We ran r²SCAN on W3Ru in Pm-3n and found that its average DOS within approximately ±0.4 eV of the Fermi level is 0.910 states/eV per atom. We ran HSE06 on a (10-10)-oriented slab of IrPt2 (about 12 Å thick ({211} on the underlying cubic axes), with Ni for the outermost Pt) and found that its calculated band gap E_g is 0.00 eV.